DFT results

single adatom of Co on Al(111) with one quarter of its top-layer sites taken by Bi | r²SCAN+rVV10 (remark: the added element's arrangement is assumed) | shortest distance to an Al atom at the transition state of the lowest-barrier hop 2.28 Å | adatom height at the transition state of the easiest hop, relative to the clean surface's outermost atom 0.47 Å | adatom local spin magnetic moment, magnitude, by Hirshfeld analysis at the saddle of the minimum-barrier hop 1.41 Bohr magnetons